Q: What does r²SCAN+rVV10 shifted to the HSE06 gap give for RuH$_2$Cl$_6$ (space group C2/c)?
A: The calculated onset above band gap is 0.00 eV, the onset of direct absorption at 10 per μm is 1.49 eV, the direct absorption at 589 nm is 1.7 per μm and the efficiency of an ideal solar cell 0.5 μm thick by direct absorption is 25.3 %.

Task: estimate the r²SCAN result for EuPdSn (space group Pnma) (remark: metallic, and in good metals electrons carry most of the heat).
Answer: bulk over shear modulus 2.83, longitudinal sound speed 3.50 km/s, transverse sound speed 1.71 km/s, mean sound speed 1.92 km/s, Debye temperature 199 K and minimum lattice thermal conductivity 0.47 W/(m K)

Q: What does r²SCAN+U give for Y$_2$MgMnO$_6$ (space group P2$_1$/c)?
A: The electron mass (along b) is 2.0 m_e, the electron mass (at 5° from a) is 4.4 m_e and the electron mass (at 5° from the normal to the ab plane) is 5.0 m_e.

Q: What does r²SCAN give for Cr2Rh3Ir3 (space group Pmmm)?
A: The field gradient Vzz (Cr) is -0.52 ×10²¹ V/m², the field gradient's asymmetry (Cr) is 0.89, the quadrupole coupling size (Cr) is 1.88 MHz and the highest NQR line (Cr) is 1.06 MHz.